Calculations on Na2BiAtO6 [P21/c] with r2SCAN with spin–orbit coupling yield a valence-band spin splitting of 0.00 meV, a valence-band spin-splitting constant of 0.00 eV Å, a CB spin splitting of 0.00 meV and a conduction-band spin-splitting constant α of 0.00 eV Å.

With r2SCAN with spin–orbit coupling, we obtain for C11H15N3O5 [P-1] a valence-band spin splitting of 0.00 meV, a valence-band spin-splitting constant of 0.00 eV Å, a CB spin splitting of 0.00 meV and a conduction-band spin-splitting constant α of 0.00 eV Å.

With r2SCAN with spin–orbit coupling, we obtain for PtSO4 [P42/m] a valence-band spin splitting of 0.00 meV, a valence-band spin-splitting constant of 0.00 eV Å, a CB spin splitting of 0.00 meV and a conduction-band spin-splitting constant α of 0.00 eV Å.

Calculations on Ba2Sn [Pnma] with r2SCAN with spin–orbit coupling yield a valence-band spin splitting of 0.00 meV, a valence-band spin-splitting constant of 0.00 eV Å, a CB spin splitting of 0.00 meV and a conduction-band spin-splitting constant α of 0.00 eV Å.

Calculations on SrGa2Te4 [I422] with r2SCAN with spin–orbit coupling yield a valence-band spin splitting of 0.00 meV, a valence-band spin-splitting constant of 0.10 eV Å, a CB spin splitting of 0.00 meV and a conduction-band spin-splitting constant α of 0.07 eV Å.

With r2SCAN with spin–orbit coupling, we obtain for Zr2I3Cl3 [Amm2] a valence-band spin splitting of 1 meV, a valence-band spin-splitting constant of 0.10 eV Å, a CB spin splitting of 8 meV and a conduction-band spin-splitting constant α of 0.08 eV Å.

Calculations on ZrSeS2 [P21/m] with r2SCAN with spin–orbit coupling yield a valence-band spin splitting of 0.00 meV, a valence-band spin-splitting constant of 0.00 eV Å, a CB spin splitting of 0.00 meV and a conduction-band spin-splitting constant α of 0.00 eV Å.

Calculations on SrBi2Mo4O16 [C2/c] with r2SCAN with spin–orbit coupling yield a valence-band spin splitting of 0.00 meV, a valence-band spin-splitting constant of 0.00 eV Å, a CB spin splitting of 0.00 meV and a conduction-band spin-splitting constant α of 0.00 eV Å.

Calculations on C10H12N2O2 [P21] with r2SCAN with spin–orbit coupling yield a valence-band spin splitting of 0.00 meV and a CB spin splitting of 0.00 meV.

Calculations on C10H8AgN3O2 [P2/c] with r2SCAN with spin–orbit coupling yield a valence-band spin splitting of 0.00 meV, a valence-band spin-splitting constant of 0.00 eV Å, a CB spin splitting of 0.00 meV and a conduction-band spin-splitting constant α of 0.00 eV Å.

With r2SCAN with spin–orbit coupling, we obtain for C16H19NO2S [P-1] a valence-band spin splitting of 0.00 meV, a valence-band spin-splitting constant of 0.00 eV Å, a CB spin splitting of 0.00 meV and a conduction-band spin-splitting constant α of 0.00 eV Å.

With r2SCAN with spin–orbit coupling, we obtain for ordered Rb0.875Na0.125Si [Pa-3] a valence-band spin splitting of 0.00 meV, a valence-band spin-splitting constant of 0.00 eV Å, a CB spin splitting of 0.00 meV and a conduction-band spin-splitting constant α of 0.00 eV Å.

With r2SCAN with spin–orbit coupling, we obtain for ordered KBr0.75Cl0.25 [Cmmm] a valence-band spin splitting of 0.00 meV, a valence-band spin-splitting constant of 0.00 eV Å, a CB spin splitting of 0.00 meV and a conduction-band spin-splitting constant α of 0.00 eV Å.

With r2SCAN with spin–orbit coupling, we obtain for NaLiCuH3 [P21/m] a valence-band spin splitting of 0.00 meV, a valence-band spin-splitting constant of 0.00 eV Å, a CB spin splitting of 0.00 meV and a conduction-band spin-splitting constant α of 0.00 eV Å.

Calculations on MgCoBO4 [Pnma] with r2SCAN with spin–orbit coupling yield a valence-band spin splitting of 0.00 meV, a valence-band spin-splitting constant of 0.00 eV Å, a CB spin splitting of 0.00 meV and a conduction-band spin-splitting constant α of 0.00 eV Å.

With r2SCAN with spin–orbit coupling, we obtain for Li2SrThSe4 [P2/m] a valence-band spin splitting of 0.00 meV, a valence-band spin-splitting constant of 0.00 eV Å, a CB spin splitting of 0.00 meV and a conduction-band spin-splitting constant α of 0.00 eV Å.

Calculations on ZrHI3 [Ima2] with r2SCAN with spin–orbit coupling yield a valence-band spin splitting of 160 meV, a valence-band spin-splitting constant of 0.99 eV Å and a CB spin splitting of 4 meV.

With r2SCAN with spin–orbit coupling, we obtain for Al2Te3 [R3] a valence-band spin splitting of 0.00 meV, a valence-band spin-splitting constant of 0.06 eV Å and a CB spin splitting of 21 meV.

With r2SCAN with spin–orbit coupling, we obtain for NaSi2BO6 [C2/c] a valence-band spin splitting of 0.00 meV, a valence-band spin-splitting constant of 0.00 eV Å, a CB spin splitting of 0.00 meV and a conduction-band spin-splitting constant α of 0.00 eV Å.

Calculations on RbK2TlI4 [P2/m] with r2SCAN with spin–orbit coupling yield a valence-band spin splitting of 0.00 meV, a valence-band spin-splitting constant of 0.00 eV Å, a CB spin splitting of 0.00 meV and a conduction-band spin-splitting constant α of 0.00 eV Å.

With r2SCAN with spin–orbit coupling, we obtain for Li3SrTcN3 [R-3] a valence-band spin splitting of 0.00 meV, a valence-band spin-splitting constant of 0.00 eV Å, a CB spin splitting of 0.00 meV and a conduction-band spin-splitting constant α of 0.00 eV Å.

Calculations on CsRb2Ba2Br7 [Imm2] with r2SCAN with spin–orbit coupling yield a valence-band spin splitting of 2 meV and a CB spin splitting of 0.00 meV.

Calculations on FrReF8 [P4/nmm] with r2SCAN with spin–orbit coupling yield a valence-band spin splitting of 0.00 meV, a valence-band spin-splitting constant of 0.00 eV Å, a CB spin splitting of 0.00 meV and a conduction-band spin-splitting constant α of 0.00 eV Å.

With r2SCAN with spin–orbit coupling, we obtain for LaThTaN4 [I4mm] a valence-band spin splitting of 16 meV, a CB spin splitting of 0.00 meV and a conduction-band spin-splitting constant α of 0.24 eV Å.

With r2SCAN with spin–orbit coupling, we obtain for TaNb2O7F [Cmmm] a valence-band spin splitting of 0.00 meV, a valence-band spin-splitting constant of 0.00 eV Å, a CB spin splitting of 0.00 meV and a conduction-band spin-splitting constant α of 0.00 eV Å.

Calculations on CaZnAsCl [R-3m] with r2SCAN with spin–orbit coupling yield a valence-band spin splitting of 0.00 meV, a valence-band spin-splitting constant of 0.00 eV Å, a CB spin splitting of 0.00 meV and a conduction-band spin-splitting constant α of 0.00 eV Å.

Calculations on Sr5SnS6 [C2/m] with r2SCAN with spin–orbit coupling yield a valence-band spin splitting of 0.00 meV, a valence-band spin-splitting constant of 0.00 eV Å, a CB spin splitting of 0.00 meV and a conduction-band spin-splitting constant α of 0.00 eV Å.

With r2SCAN with spin–orbit coupling, we obtain for Ca2InGaTe5 [Cmc21] a valence-band spin splitting of 0.00 meV, a valence-band spin-splitting constant of 0.06 eV Å, a CB spin splitting of 15 meV and a conduction-band spin-splitting constant α of 0.18 eV Å.

Calculations on CaSeO3·6H2O [R3] with r2SCAN with spin–orbit coupling yield a valence-band spin splitting of 1 meV, a CB spin splitting of 39 meV and a conduction-band spin-splitting constant α of 0.14 eV Å.

With r2SCAN with spin–orbit coupling, we obtain for SrSnTa2O7 [I-4m2] a valence-band spin splitting of 1 meV and a CB spin splitting of 0.00 meV.

With r2SCAN with spin–orbit coupling, we obtain for C16H38I2N4O2 [P-1] a valence-band spin splitting of 0.00 meV, a valence-band spin-splitting constant of 0.00 eV Å, a CB spin splitting of 0.00 meV and a conduction-band spin-splitting constant α of 0.00 eV Å.

Calculations on BaSbSe2F [P-1] with r2SCAN with spin–orbit coupling yield a valence-band spin splitting of 0.00 meV, a valence-band spin-splitting constant of 0.00 eV Å, a CB spin splitting of 0.00 meV and a conduction-band spin-splitting constant α of 0.00 eV Å.